Computed values

GaAl₂PSb₂ (space group Imm2), (100) facet, 6.3 Å slab
functional: r2SCAN+SOC
remark: doubtful: it includes the strain energy of another functional's geometry
surface energy: 0.7 J/m²

YZn₂Ge₂ (space group Cmcm), (001) facet, 4.0 Å slab
functional: HSE06 hybrid DFT
remark: doubtful
density of states within about 0.2 eV of the Fermi level: 0.280 states/eV per atom

CoNi3 (space group P4/mmm), (110) surface, 6.9 Å film
functional: optPBE-vdW
work function: 5.0 eV

ScHf₅C₆, (010)-oriented slab, slab thickness ca. 10 Å, Miller indices {110} referred to the underlying cubic lattice
functional: r2SCAN meta-GGA
density of states within about 0.2 eV of the Fermi level: 0.346 states/eV per atom